In₂AlGaO₆ in R3 was studied in LDA, where its calculated widest gap near the Fermi level equals 2.118 eV and its calculated gap between filled and empty levels equals 2.118 eV.
Hf₃Zr₂C₂N₃ in Cm was studied in PBE, where its lattice constant a equals 10.80 Å, its lattice constant b equals 3.258 Å and its lattice constant c equals 7.991 Å.
Within PBEsol, the (111) alpha-Cr surface (5.7 Å thick film) (remark: doubtful) is found to have a work function of 4.08 eV. In experiments on Cr (bcc, Im-3m), the work function is 4.6 eV.
Within r2SCAN, the (001) Hf₂Au surface in I4/mmm (17.3 Å thick film) (remark: doubtful: it includes the strain energy of another functional's geometry) is found to have a surface energy of 3.01 J/m2.
TiMoSSe3 in P3m1 was studied in LDA, where its density of states within about 0.4 eV of the Fermi level equals 0.285 states/eV per atom.
Within LAK, the (001) anatase-type SnO₂ surface (20.8 Å thick film) is found to have an electron affinity of 6.24 eV. Experiment gives SnO2 (P42/mnm) an electron affinity of 4.8 eV.
the (101̄0) wurtzite AlP surface in P6₃mc (6.7 Å thick film) was studied in r2SCAN+D4, where its calculated smallest direct gap equals 2.598 eV. Experiment gives bulk AlP (zincblende, F-43m) a smallest direct gap of 3.62 eV (300 K, excitonic gap, photoluminescence).
Within PBE+D3(BJ), a two-dimensional (2D) nanosheet of Ga₂TeSe in P3m1 (2L) is found to have an ionization potential of 4.94 eV.
The (100) surface of BPS4 in I-4 (10.6 Å film) was studied in PBEsol, where its ionization potential equals 5.58 eV.
the (100) GeSc₂S₄ surface in I4̄m2 (5.2 Å thick film) was studied in PBEsol, where its ionization potential equals 5.02 eV.
Within BLYP, neutral Hᵢ in D023 Pd₃Tl (supercell of 32 atoms) is found to have a density of states within about 0.4 eV of the Fermi level of 0.359 states/eV per atom.
RhCuF₈ in Imm2 was studied in r2SCAN+rVV10 (remark: doubtful: it includes the strain energy of another functional's geometry), where its formation energy equals -1.50 eV/atom.
Mg₈TeS₃Se₄ in R3̄m was studied in PET-OMAD-S (machine-learned potential), where its elastic constant C44 equals 43.18 GPa, its highest zone-centre vibration of the computed cell equals 365.4 cm⁻¹, its energy of mixing from Mg2SSe and Mg2TeSe in the R-3m structure equals 29.63 meV/atom, its Poisson's ratio (Hill average) equals 0.231, its longitudinal speed of sound in a polycrystal equals 5.598 km/s and its transverse speed of sound in a polycrystal equals 3.310 km/s.
Within PET-OMat-S (machine-learned potential), neutral Se(Te) (site 2 of 2) in Tl₈SeS₄Te₃ in Cmm2 (32-atom simulation cell, with respect to the elemental phases) is found to have a formation energy of -0.21 eV.
the (010) SnGeSb₂Te₅ surface in Cm (12.4 Å thick film) was studied in LDA, where its electron affinity equals 4.12 eV.
Cd₃In in Immm was studied in PBEsol, where its volume equals 22.3 Å³/atom.
Neutral Zn(Se) in Zn₂SSe in P4̄m2 (32-atom simulation cell, with respect to the elemental phases) was studied in PBE, where its formation energy equals 3.59 eV.
Within PBE, the (101̄0) Ta₂NbN₃ surface in P6̄2c (9.1 Å thick film) is found to have a work function of 4.54 eV.
the (100) PtPdGeSi surface in Pmn2₁ (7.1 Å thick film) was studied in PBEsol, where its work function equals 4.74 eV.
Sc(Li) in Li in P3̄m1 (1 of 72 replaced) was studied in PBE, where its density of states within about 0.4 eV of the Fermi level equals 0.503 states/eV per atom.
Within PBEsol, the (101̄0) 4H-SiC surface in P6₃mc (H-terminated 10.7 Å slab) is found to have a surface energy relative to the bulk and H2 molecules of -0.029 J/m².
BaLiTeF in P4/nmm was studied in PBE0@PBE, where its calculated smallest direct gap equals 4.057 eV.
w-AlN was studied in HSE06@PBE, where its calculated band gap equals 5.52 eV. In experiments on it, the band gap is 6.0 eV (wurtzite, 300 K).
the (001) LiAlO₂ surface in P4₁2₁2 (9.4 Å thick film) was studied in HSE06@PBE, where its ionization potential equals 7.67 eV.